Q: What does PET-OMat-S (machine-learned potential) give for orthorhombic YSc3Sb3Te in No. 74?
A: The aggregate shear-wave velocity V_S is 2.411 km/s and the Θ_D (elastic) is 267.2 K.

Q: What does rev-vdW-DF2 give for tetragonal CuNb2Sb3 in No. 115?
A: The cell volume per atom is 20 A^3/atom.

Q: What does hybrid DFT (HSE06) give for Rb2PdH6 in Fm-3m (-0.5% biaxial strain in the (001) plane)?
A: The mass per unit volume is 2.998 g/cm^3, the avg. NN distance r_NN is 1.944 Å, the shortest Pd nearest-neighbour distance is 1.624 Å, the maximum distance from Pd to its first-shell neighbors is 1.624 Å and the ε_zz (z normal to the (001) plane) is 0.394 %.

Q: What does PET-OMat-S (machine-learned potential) give for tetragonal Gd2BiO2 in No. 139 (+3% shear deformation between [100] and [001])?
A: The strain-induced change in total energy is 1.450 meV/atom and the shear component of the stress tensor is 0.726 GPa.